{"formula": "SiC", "sg": "No. 186", "case": "polytype 4H, laterally constrained uniaxial deformation normal to (11-20)", "xc": "r²SCAN", "distance between the Si-C neighbours that the load stretches most (at 15% tensile strain) [Å]": 2.061, "distance between the Si-C neighbours that the load stretches most (at 18% tensile strain) [Å]": 2.102, "distance between the Si-C neighbours that the load stretches most (at 21% tensile strain) [Å]": 2.145, "distance between the Si-C neighbours that the load stretches most (at 24% tensile strain) [Å]": 2.189, "distance between the Si-C neighbours that the load stretches most (at 27% tensile strain) [Å]": 2.235, "distance between the Si-C neighbours that the load stretches most (at 30% tensile strain) [Å]": 2.280}